formula & space group & system & functional & remark & result \\
\hline
tetragonal AlIrTa & I4mm & - & PET-OMat-S (machine-learned potential) & - & shear modulus (Hill average) 92.29 GPa; Young's modulus (Hill average) 240.1 GPa; elastic constant C11 356.8 GPa; elastic constant C12 106.0 GPa; elastic constant C13 165.8 GPa; elastic constant C33 232.7 GPa \\
tetragonal AlAs$_4$Ga$_2$Tl & I$\bar{4}$2m & - & hybrid DFT (HSE06) & - & bulk modulus 66 GPa \\
tetragonal NbSb$_2$Sn$_2$Zr & P4mm & cell parameters taken from ZrNbGe$_2$Sb$_2$ & rev-vdW-DF2 & - & theoretical band gap 0.00 eV \\
monoclinic Ta$_5$Zr & P2/m & - & DFT (PBEsol) & - & density of states within about 0.4 eV of the Fermi level 1.405 states/eV per atom; highest zone-centre vibration of the computed cell 177.6 cm⁻¹ \\
cubic AuNa$_3$O & Pm$\bar{3}$m & - & BEEF-vdW & without LO-TO splitting & top optical phonon 339 cm-1 \\
monoclinic AsAu$_2$Cs$_2$PRb$_2$ & Pm & - & PET-MAD-S 1.6 (machine-learned potential) & - & volume 34.3 Å³/atom \\
orthorhombic As$_3$Ga$_5$N$_2$ & Imm2 & - & PET-OMAD-S (machine-learned potential) & without LO-TO splitting & top optical phonon 536 cm-1 \\
cubic CuLuPdSn & F$\bar{4}$3m & cell parameters taken from ScPdCuSn & r2SCAN+SOC & - & density of states within about 0.2 eV of the Fermi level 0.293 states/eV per atom; mean Fermi velocity 6.683 10⁵ m/s \\